DFT results

At the DFT-PBEsol level, Co$_{4}$Ni$_{2}$Pt$_{3}$Cu (Cm) shows a calculated bandgap of 0.00 eV.
According to DFT-HSE06, Ti$_{3}$MnO$_{8}$ (Cm) has a ΔE$_{f}$ of -2.79 eV per atom.